{"compound": "GeO", "space_group": "Fm3̄m", "method": "MACE-MPA-0 (machine-learned potential)", "longitudinal speed of sound in a polycrystal [km/s]": 6.560, "transverse speed of sound in a polycrystal [km/s]": 2.640, "elastic Debye temperature [K]": 372.1}